Simulation summary

Zn2Fe7O12 (I41/amd) | r²SCAN+U | mn* parallel to the (001) plane: 1.5 m_e | conduction-band effective mass along c: 1.6 m_e
orthorhombic Sn2OClF (Cmme) | r²SCAN | EFG tensor eigenvalue Vzz for Cl: 1.81 ×10²¹ V/m² | Cl-site field-gradient asymmetry parameter: 0.94 | Cl quadrupolar coupling constant CQ (absolute value): 3.58 MHz | highest pure quadrupole resonance frequency of chlorine: 2.03 MHz | EFG tensor eigenvalue Vzz for F: -1.81 ×10²¹ V/m² | F-site field-gradient asymmetry parameter: 0.77
tetragonal FrCa2Ta3O10 (P4/mmm) | r²SCAN | mh* (ab plane): 2.2 m_e | c-axis hole mass mh,c: 14 m_e
monoclinic BaAg2SiSeS3 (Cm) | r²SCAN | closest Si–S contact distance: 2.13 angstrom | closest Si–Se contact distance: 2.28 angstrom | closest Ag–S contact distance: 2.57 angstrom | closest Ba–S contact distance: 3.27 angstrom
monoclinic ScPdP (P21/m) | r²SCAN | absorptance averaged over the solar spectrum in the opaque limit: 54 % | fraction of daylight transmitted by a 10-nm-thick film: 21 % | hyperbolic bandwidth: 0.00 eV | mean imaginary dielectric constant ε₂ due to interband transitions at wavelengths of 800 to 2500 nm: 15
Y2H2Br3Cl (P3m1) | r²SCAN+rVV10 | EFG tensor eigenvalue Vzz for Cl: 0.18 ×10²¹ V/m² | Cl-site field-gradient asymmetry parameter: 0.00 | Cl quadrupolar coupling constant CQ (absolute value): 0.355 MHz | highest pure quadrupole resonance frequency of chlorine: 0.177 MHz
tetragonal VNiRuGe (I-4m2) | r²SCAN | ρ × λ (worst axis): 41.2 ×10⁻¹⁶ Ω m² | current spin polarization: 41 %
Cs2NaAlBr6 (P-3m1) | r²SCAN+rVV10 | energy offset between the first and second valence bands: 0.07 eV
monoclinic Sr2SnS3 (C2/c) | r²SCAN+rVV10 | average electron effective mass: 0.38 m_e
triclinic NiRh2Cu6 (P-1) | r²SCAN | C11: 304 GPa | C12: 112 GPa | C13: 145 GPa | C22: 330 GPa | C23: 132 GPa | C33: 292 GPa
monoclinic Ba6Pt2IBr3 (C2/m) | r²SCAN+rVV10 | ρ × λ (worst axis): 370 ×10⁻¹⁶ Ω m²
tetragonal Tl4GeBr6 (P4/mnc) | r²SCAN+rVV10 | average Bader volume of Tl: 29.8 Å³ | average Bader volume of Ge: 17.3 Å³ | average Bader volume of Br: 34.3 Å³
tetragonal Sc4Zr5 (I4/mmm) | r²SCAN | occupation n_3d per Sc atom: 1.8 | scandium 3d band centre (filled states only, Fermi level at zero): -1.06 eV | occupation n_4d per Zr atom: 3.2 | zirconium 4d band centre (filled states only, Fermi level at zero): -1.23 eV
triclinic C9H15NO4 (P-1) | r²SCAN with spin–orbit coupling | valence-band spin splitting: 0.00 meV | α (VB spin splitting): 0.00 eV Å | conduction-band spin splitting Δc: 0.00 meV | conduction-band spin-splitting coefficient α: 0.00 eV Å
orthorhombic Mg6IrIn2 (Immm) | r²SCAN | real permittivity ε′ at 633 nm: -0.82 | imaginary permittivity ε″ at 633 nm: 27
monoclinic Sr6BiSb2As (P21/c) | r²SCAN+rVV10 | n-type DOS effective mass: 0.18 m_e | CB effective density of states at 300 K: 2e+18 per cm³ | gap to the next-higher conduction band: 0.28 eV | effective mass of holes: 2.0 m_e | density of states effective mass of holes: 2.4 m_e | effective density of states for holes at T = 300 K: 9.5e+19 per cm³